thermal ALD of Cu on Cu(111) from [Cu(iPr-amd)]2, then AlH3(N(CH3)3), doses: 10 Pa for 2 s then 100 Pa for 10 s, with 5 s purges, iPr-amd: N,N'-diisopropylacetamidinate by a mean-field microkinetic model on optB88-vdW//rev-vdW-DF2 (worse than guessing on published processes) (remark: this model missed its lab check; the precursor already loosens a ligand as it lands; the model has no sink for the precursor's carbon, so any that stays limits growth; unlimited, CVD-like growth from an endless supply of gas, off the film's composition; the co-reactant alone keeps depositing its own metal) -> net Cu GPC at 300 °C 7800 atoms/nm²